Q: What does rev-vdW-DF2 give for ZrPt2S4Se2 (P3m1)?
A: The formation energy per atom is -0.8 eV per atom.

Q: What does MACE-MPA-0 (machine-learned potential) give for Sr3Ga3Ge2TaO14 (No. 150)?
A: The formation energy per atom is -2.5 eV per atom.